Calculated properties

Cu2O (space group Pn-3m), C on O's site / r²SCAN / d_min(C–O), q = +2 1.28 Å / carbon displacement from the lattice site in the +2 charge state 0.66 Å / d_min(C–O), q = +1 1.30 Å / carbon displacement from the lattice site in the +1 charge state 0.60 Å / d_min(C–Cu), q = -1 1.81 Å / carbon displacement from the lattice site in the -1 charge state 0.33 Å
α-TeO2 (space group P41212), interstitial C / HSE06 (remark: this charge state isn't settled) / d_min(C–O), q = +4 1.25 Å / d_min(C–O), q = +2 1.26 Å / d_min(C–O), q = 0 1.18 Å / d_min(C–O), q = -1 1.27 Å / d_min(C–O), q = -2 1.35 Å